At the GGA-PBEsol level, antimony substituting for aluminum (site 1 of 3) in orthorhombic MnAl₆ (1/24 substitution) shows an energy of substitution of 0.9 eV.
At the N12 level, Hf2 Mo3 N6 Zr1 (P-62m) shows a mean density of states in a window of roughly ±0.4 eV centred on E_F of 0.307 states/eV per atom.
According to r2SCAN+rVV10, ordered Ba₀.₅Ca₀.₅O (Pnma) has a volume of 17 Å³ per atom.
At the optB88-vdW level, Ge substituting for Sb (site 5 of 5) in In2Al6As3Sb5 (R3m) (1 in 15) (remark: doubtful: it includes the strain energy of another functional's geometry) shows an energy of substitution of 0.7 eV.
At the LDA level, a neutral silicon antisite on the germanium site in Co2 Ge1 Ni2 Si3 (Pm) (pure-element reservoirs, 32-atom supercell) (remark: doubtful: it includes the strain energy of another functional's geometry) shows an E_f of -0.5 eV.
According to r²SCAN, In substituting for Pd in Y4Pd2Ag (R-3m) (1 in 8) has a unit-cell parameter a of 5.005 Å, a length of lattice vector c of 24.27 Å, a mean dopant–neighbour distance over the 8 closest atoms of 3.200 Å and a ΔV_atom/V_atom of 1.812 %.
At the GGA-PBEsol level, I1 Na2 O6 Sc1 (R-3) shows a bulk modulus K of 125 GPa.
At the GGA-PBEsol level, In substituting for Mg in MgYCuP2 (P3m1) (1 in 9) (remark: doubtful) shows an energy of substitution of 1.6 eV.
At the HSE06+D3(BJ) level, Br1 Cl3 W1 (C2/m) shows a calculated electronic gap between occupied and empty levels of 1.081 eV.
At the HSEsol level, Bi1 Cu1 Sr1 (Cmcm) shows a calculated band-gap energy of 0.2 eV.
According to GGA-PBEsol, a neutral hydrogen interstitial defect in Al5 La1 Rh1 (P4/mmm) (pure-element reservoirs, 28-atom supercell) has an E_f of 0.0 eV.
At the HSE level, C1 Ge1 Si1 Sn1 (Pmm2) shows a mean density of states in a window of roughly ±0.2 eV centred on E_F of 0.099 states/eV per atom.